Computed values

tetragonal ZnGa6SnN8 (zinc gallium tin nitride) [P-42m] / DFT-r2SCAN / lowest Γ-point phonon frequency excluding acoustic modes (imaginary reported as negative): 127.8 1/cm / average lattice thermal conductivity at room temperature: 67.21 W/(m K) / lattice thermal conductivity κ⊥ (normal to c) at room temperature: 69.46 W/(m K) / c-axis lattice thermal conductivity at room temperature: 62.71 W/(m K) / direction-averaged lattice contribution to the thermal conductivity at room temperature with every element isotopically pure: 73.23 W/(m K)
rhombohedral Y2PdZnO6 (yttrium palladium zinc oxide) [R-3] / DFT-r2SCAN / lowest Γ-point phonon frequency excluding acoustic modes (imaginary reported as negative): 108.1 1/cm
cubic intermetallic HfFeIrTl [F-43m] / DFT-PBEsol / lowest Γ-point phonon frequency excluding acoustic modes (imaginary reported as negative): 140.2 1/cm
trigonal Be3Zn3S5Se [P3m1] / DFT-PBEsol / lowest Γ-point phonon frequency excluding acoustic modes (imaginary reported as negative): 46.13 1/cm / mean high-frequency relative permittivity: 5.907 / directionally averaged long-wavelength refractive index: 2.430 / optical anisotropy Δn (ne − no): 0.037
tetragonal TaMoVCrC2 [P4mm] / DFT-r2SCAN / lowest Γ-point phonon frequency excluding acoustic modes (imaginary reported as negative): 145.8 1/cm
chalcopyrite CuGaTe2 [I-42d], +3% uniaxial strain along [110] / MACE-MPA-0+D3(BJ) (machine-learned potential) / lowest Γ-point phonon frequency excluding acoustic modes (imaginary reported as negative): 57.11 1/cm
tetragonal Cu3AsTe4 [I-42m], +2% [100] uniaxial strain / DFT-r2SCAN (remark: metallic, and in good metals electrons carry most of the heat; the lattice part leaves out scattering by electrons, so may be too high) / lowest Γ-point phonon frequency excluding acoustic modes (imaginary reported as negative): 56.55 1/cm / average lattice thermal conductivity at room temperature: 5.823 W/(m K) / lattice thermal conductivity κ⊥ (normal to c) at room temperature: 6.193 W/(m K) / c-axis lattice thermal conductivity at room temperature: 5.083 W/(m K) / direction-averaged lattice contribution to the thermal conductivity at room temperature with every element isotopically pure: 5.913 W/(m K) [measured: unstrained Cu3AsTe4 (phase not stated): thermal conductivity = 5.9 W/(m K) (300 K)]
MgBiO3 [R-3] / DFT-r2SCAN / lowest Γ-point phonon frequency excluding acoustic modes (imaginary reported as negative): 96.51 1/cm / mean high-frequency relative permittivity: 6.026 / directionally averaged long-wavelength refractive index: 2.455
hexagonal intermetallic TiZn2 [P-62m] / SevenNet-0 (machine-learned potential) / lowest Γ-point phonon frequency excluding acoustic modes (imaginary reported as negative): 52.25 1/cm
orthorhombic LaNi4Ge (lanthanum nickel germanide) [Cmmm] / PET-OMat-S (machine-learned potential) / lowest Γ-point phonon frequency excluding acoustic modes (imaginary reported as negative): 91.95 1/cm
InAlP2 [P-4m2], -3% biaxial strain in the (100) plane / DFT-PBEsol / lowest Γ-point phonon frequency excluding acoustic modes (imaginary reported as negative): 54.92 1/cm
tetragonal ordered BeSe0.4Te0.6 [I-4m2], pressurized to 6 GPa / DFT-PBEsol / lowest Γ-point phonon frequency excluding acoustic modes (imaginary reported as negative): 69.03 1/cm / average lattice thermal conductivity at room temperature: 49.47 W/(m K) / lattice thermal conductivity κ⊥ (normal to c) at room temperature: 57.93 W/(m K) / direction-averaged lattice contribution to the thermal conductivity at room temperature with every element isotopically pure: 71.37 W/(m K)
tetragonal Rb2SrCdAs2 (rubidium strontium cadmium arsenide) [P-4m2] / DFT-r2SCAN / lowest Γ-point phonon frequency excluding acoustic modes (imaginary reported as negative): 55.88 1/cm / average lattice thermal conductivity at room temperature: 0.730 W/(m K) / lattice thermal conductivity κ⊥ (normal to c) at room temperature: 0.792 W/(m K) / c-axis lattice thermal conductivity at room temperature: 0.605 W/(m K) / direction-averaged lattice contribution to the thermal conductivity at room temperature with every element isotopically pure: 0.731 W/(m K)
cubic Ba2RuTlO6 (barium ruthenium thallium oxide) [Fm-3m], at the lattice parameters of Ba2RuAlO6 / MACE-MPA-0 (machine-learned potential) / lowest Γ-point phonon frequency excluding acoustic modes (imaginary reported as negative): -141.7 1/cm
orthorhombic intermetallic CaSn2 [Cmcm] / DFT-PBEsol / lowest Γ-point phonon frequency excluding acoustic modes (imaginary reported as negative): 42.85 1/cm
monoclinic intermetallic Ta5Ni [C2/m] / PET-OMat-S (machine-learned potential) / lowest Γ-point phonon frequency excluding acoustic modes (imaginary reported as negative): 98.51 1/cm
triclinic As4S3O [P1], under biaxial strain of +3% in the (001) plane, other dimensions fixed / PET-OMAD-S+D3(BJ) (machine-learned potential) / lowest Γ-point phonon frequency excluding acoustic modes (imaginary reported as negative): 24.80 1/cm
orthorhombic GeTa3C3Sn [Amm2] / DFT-PBEsol / lowest Γ-point phonon frequency excluding acoustic modes (imaginary reported as negative): 67.88 1/cm
Ru2Al3 [P-3m1] / DFT-r2SCAN / lowest Γ-point phonon frequency excluding acoustic modes (imaginary reported as negative): 151.7 1/cm
tetragonal Ba2InO3F [P4/nmm], ε_biax = +1% in the (001) plane / DFT-PBEsol / lowest Γ-point phonon frequency excluding acoustic modes (imaginary reported as negative): 39.77 1/cm / mean high-frequency relative permittivity: 3.970 / directionally averaged long-wavelength refractive index: 1.992 / optical anisotropy Δn (ne − no): -0.056
rhombohedral Ga2Al2PSb3 [R3m] / PET-MAD-S 1.6 (machine-learned potential) / lowest Γ-point phonon frequency excluding acoustic modes (imaginary reported as negative): 43.49 1/cm
InSnSb [F-43m] / DFT-PBEsol / lowest Γ-point phonon frequency excluding acoustic modes (imaginary reported as negative): 71.06 1/cm
orthorhombic InSnSb2 (indium tin antimonide) [Cmmm] / DFT-r2SCAN / lowest Γ-point phonon frequency excluding acoustic modes (imaginary reported as negative): -85.77 1/cm
orthorhombic intermetallic HfPd2 [Immm], at the lattice parameters of TaPd2 / DFT-PBEsol / lowest Γ-point phonon frequency excluding acoustic modes (imaginary reported as negative): 122.7 1/cm / electron-phonon coupling strength λ: 0.324 / conduction-electron mean free path at room temperature: 10.10 nm
trigonal Ga2BAs3 [P3m1] / DFT-PBEsol / lowest Γ-point phonon frequency excluding acoustic modes (imaginary reported as negative): 55.78 1/cm
cubic intermetallic PdSn2 [Fm-3m] / DFT-PBEsol / lowest Γ-point phonon frequency excluding acoustic modes (imaginary reported as negative): 130.2 1/cm / electron-phonon coupling strength λ: 0.422 / conduction-electron mean free path at room temperature: 10.72 nm
tetragonal intermetallic Mg4IrCu [I422] / PET-OMat-S (machine-learned potential) / lowest Γ-point phonon frequency excluding acoustic modes (imaginary reported as negative): 105.0 1/cm
LaRhSi3 [I4mm] / PET-OMAD-S (machine-learned potential) / lowest Γ-point phonon frequency excluding acoustic modes (imaginary reported as negative): 118.3 1/cm
trigonal MoSiC2 [P3m1] / MACE-MPA-0 (machine-learned potential) / lowest Γ-point phonon frequency excluding acoustic modes (imaginary reported as negative): -96.01 1/cm
orthorhombic AlGaO2Cl2 [Pmm2] / DFT (LDA) / lowest Γ-point phonon frequency excluding acoustic modes (imaginary reported as negative): 111.2 1/cm
trigonal LaAgZnSb2 (lanthanum silver zinc antimonide) [P3m1] / SOGGA / lowest Γ-point phonon frequency excluding acoustic modes (imaginary reported as negative): 39.37 1/cm
tetragonal BeZnGe2N4 [I-4] / DFT-r2SCAN / lowest Γ-point phonon frequency excluding acoustic modes (imaginary reported as negative): 201.9 1/cm / average lattice thermal conductivity at room temperature: 49.77 W/(m K) / lattice thermal conductivity κ⊥ (normal to c) at room temperature: 47.17 W/(m K) / c-axis lattice thermal conductivity at room temperature: 54.97 W/(m K) / direction-averaged lattice contribution to the thermal conductivity at room temperature with every element isotopically pure: 59.20 W/(m K)